Computed values

Task: estimate the rev-vdW-DF2 result for the reaction Rh(CH2CHCHCH2)(Cp)* → Rh(CH2CHCHCH2)* + (Cp)* on Rh(111) precovered with 7.6 CO per nm² (1.57 nm² cell) (remark: this method missed its lab check on clean surfaces' barriers; an adsorbate's ring lies on the surface, and has nearly left its metal).
Answer: reaction barrier measured from the adsorbed reactant 0.12 eV

Q: What does optB88-vdW//rev-vdW-DF2 give for the reaction Cu(hfac)(cod)* → Cu(cyclo[CH2CH2CHCHCH2CHCHCH])(hfac)* + H* on Al-terminated θ-CuAl2(001) precovered with 21.9 Cu per nm² (1.83 nm² cell, cod: 1,5-cyclooctadiene, hfac: hexafluoroacetylacetonate) (remark: the same calculation in rev-vdW-DF2 missed its lab check on clean surfaces' barriers; the surface itself rearranges; the layer rearranges into a lower form than its reference; an adsorbed state may be short-lived; it may split as it lands; the barrier may be far too high, as the path may not begin at the reactant's lowest pose; counts from the reactant's rearranged layer; the top may be too high, as its layer is in a higher form than the reactant's; the layer is metastable)?
A: The reaction barrier measured from the adsorbed reactant is 1.22 eV.

Q: What does rev-vdW-DF2 give for surface decomposition of MoO<sub>2</sub>(acac)2* to MoO(acac)2* + O* on Mo(321) bearing 5.4 Al adatoms per nm² (1.67 nm² cell, acac: acetylacetonate) (remark: this method missed its lab check on clean surfaces' barriers)?
A: The reaction barrier measured from the adsorbed reactant is 1.04 eV and the apparent activation barrier, referenced to the gas-phase reactant is -5.05 eV.

Task: estimate the optB88-vdW//rev-vdW-DF2 result for CO* → C* + O* on Ir(100) (remark: the same calculation in rev-vdW-DF2 missed its lab check).
Answer: reaction barrier measured from the adsorbed reactant 2.15 eV and apparent activation barrier, referenced to the gas-phase reactant -0.05 eV

Q: What does RPBE//rev-vdW-DF2 give for the reaction Ni(iPr-dad)2* → Ni(CH3CH(CH3)NCHCHNC(CH3)CH3)(iPr-dad)* + H* on Al/Ni-terminated NiAl(110) precovered with 1.8 CH3CH(CH2)CH3 per nm² (1.64 nm² cell, iPr-dad: 1,4-diisopropyl-1,4-diazabutadiene) (remark: the reactant is unbound in this method, so this means little)?
A: The reaction barrier measured from the adsorbed reactant is 1.07 eV.

Q: What does RPBE//rev-vdW-DF2 give for cyclo[CH(SiH<sub>3</sub>)CHCHCHCH]* → (Cp)* + SiH<sub>3</sub>* on the Mo/Si-terminated tetragonal MoSi<sub>2</sub>(110) surface (remark: the barrier may be far too high, as the path may not begin at the reactant's lowest pose)?
A: The reaction barrier measured from the adsorbed reactant is 1.11 eV and the apparent activation barrier, referenced to the gas-phase reactant is 0.38 eV.

Task: estimate the r2SCAN+rVV10//rev-vdW-DF2 result for H abstraction from adsorbed SiHOC(CH<sub>3</sub>)(CHC(CH<sub>3</sub>)(O)), giving SiOC(CH<sub>3</sub>)(CHC(CH<sub>3</sub>)(O))* + H*, on Ru(10-11) (remark: the same calculation in rev-vdW-DF2 missed its lab check; the saddle is mainly another motion than the bond's breaking).
Answer: reaction barrier measured from the adsorbed reactant 0.08 eV

Task: estimate the rev-vdW-DF2 result for the reaction Co(tmeda)Cl2* → Co(tmeda)Cl* + Cl* on Co/Si-terminated CoSi2(110) (tmeda: tetramethylethylenediamine) (remark: this method missed its lab check).
Answer: reaction barrier measured from the adsorbed reactant 0.11 eV and apparent activation barrier, referenced to the gas-phase reactant -2.35 eV